## YSc3Al4Ge4 (Cm)
r2SCAN meta-GGA results
remark: without LO-TO splitting
highest Γ-point phonon frequency: 351 cm^-1